Calculated properties

crystal	space group	system	lab value	theory	remark	result
monoclinic Ge7 Sn1	Pm, No. 6	neutral Ge monovacancy (V$_\text{Ge}$) (site 11 of 14), 32-atom cell, Ge-rich	-	LDA	doubtful: it includes the strain energy of another functional's geometry	defect formation enthalpy ΔH$_{f}$ 2.22 eV
tetragonal Nb5 Te4	I4/m, No. 87	P at the Te position (P$_\text{Te}$), 1 in 12	-	HSE	-	energy of substitution -0.98 eV
tetragonal As1 Fe2 Ni1	I4/mmm, No. 139	-	-	r²SCAN	-	ΔH$_{f}$ -0.09 eV atom⁻¹
YTaO4	Pmn21	-	-	r²SCAN+rVV10	doubtful	electron effective mass m* 3.31 mₑ
Ta3CN2	P-6m2	O substituting for N (site 1 of 2), 1 in 16	-	HSE	-	mean density of states in a window of roughly ±0.4 eV centred on E$_{F}$ 0.254 states/eV per atom
trigonal C1 Mo4 N4 Ta1	P3m1, No. 156	O at the C position (O$_\text{C}$), 1 in 4	-	SOGGA	-	mean density of states in a window of roughly ±0.4 eV centred on E$_{F}$ 0.443 states/eV per atom
tetragonal MnAl (manganese aluminum)	I4$_{1}$/amd, No. 141	-	MnAl (τ, P4/mmm): ordered moment = 1.94 μB (for Mn)	r²SCAN	-	mean density of states in a window of roughly ±0.2 eV centred on E$_{F}$ 0.339 states/eV per atom; average v$_{F}$ 4.862 10⁵ m/s; spin polarisation near the Fermi level -24.77 %; maximum atom-resolved spin moment 3.070 μB
monoclinic Ge3 Nb4 Pd4 Si1	Pm, No. 6	-	-	r²SCAN	-	ΔH$_{f}$ -0.58 eV atom⁻¹